Simulation summary

1. BaTe$_2$O$_6$ (space group Cmcm), calculated at 300 K: r²SCAN median free path of the heat carriers 2.7 nm, median group velocity of heat-carrying phonons 2.2 km/s, thermal-conductivity-weighted median phonon lifetime 1.5 ps
2. Ba$_2$AgSb (space group Fm$\bar{3}$m), calculated at 300 K: r2SCAN+rVV10 cutoff frequency for 50% of the phonon heat transport 42 cm-1, cutoff frequency for 90% of the phonon heat transport 78 cm-1
3. PrCoSi (space group P4/nmm): r2SCAN+rVV10 rms atomic displacement of praseodymium per Cartesian direction at 298 K 0.077 Å, rms atomic displacement of cobalt per Cartesian direction at 298 K 0.076 Å, rms atomic displacement of silicon per Cartesian direction at 298 K 0.079 Å
4. NbCl$_4$ (space group C2/m): r2SCAN+rVV10 rms atomic displacement of niobium per Cartesian direction at 298 K 0.120 Å, rms atomic displacement of chlorine per Cartesian direction at 298 K 0.147 Å